Formula; Symmetry; Case; Theory; Remark; Result
L12 Pt3Sn; Pm-3m; Pb substituting for Sn, 1 in 8; r2SCAN meta-GGA; -; "lattice parameter along the a axis 4.034 angstrom; average of the 12 shortest interatomic distances from the doping site 2.890 angstrom; change in cell volume per atom 0.662 %"
Li4SSe(101) surface; P4/mmm; 13.4 Å thin film; HSE06 hybrid DFT; -; calculated smallest direct gap 4.142 eV
PtTi2Si2(100) surface; P4/mbm; 6.2 Å thin film; DFT (PBEsol); -; E_surf 2.25 J m-2
BaAu2GaGe; Cmme; In substituting for Ga, 1 in 6; r2SCAN meta-GGA; -; "lattice parameter along the a axis 6.565 angstrom; unit cell dimension b 6.569 angstrom; c-axis lattice parameter 10.65 angstrom; average of the 4 shortest interatomic distances from the doping site 2.775 angstrom; change in cell volume per atom 1.216 %"
Zr2AuAl2; P4/mbm; (100) surface, 9.8 Å film; WC; -; E_vac − EF 3.46 eV
CrSi2-type TaGe2(11-20) surface; -; 4.1 Å thin film; PET-MAD-S 1.6 (machine-learned potential); -; E_surf 1.39 J m-2
CuSn3O4; Amm2; nanosheet, 2-layer stack; r2SCAN+rVV10; doubtful; E_vac − EF 4.75 eV
La2Rh2Au; Cmmm; neutral Au vacancy, 25-atom cell; BEEF-vdW; -; DOS near EF (about ±0.4 eV) 0.641 states/eV per atom
ZrHfS2Te2; P2/m; nanosheet, 1-layer; r2SCAN+rVV10; -; "avg. NN distance rNN 2.654 angstrom; thickness d from the bottommost to the topmost atom 3.762 angstrom; lattice parameter along the a axis 3.796 angstrom; unit cell dimension b 6.569 angstrom"
Cd3S2Se; Immm; neutral H in an interstitial position, 30-site supercell, all Δμ = 0 relative to the elemental phases; r2SCAN meta-GGA; -; formation energy E_f 0.94 eV
In7P6As; R3m; substitutional Ge impurity at the In site (site 2 of 7), substitution level 1/21; r2SCAN+rVV10; doubtful: it includes the strain energy of another functional's geometry; substitutional energy 1.46 eV
SnCdAg2S4; Pm; neutral interstitial Ag, 32-site supercell, all Δμ = 0 relative to the elemental phases; SCAN; doubtful: it includes the strain energy of another functional's geometry; formation energy E_f 0.65 eV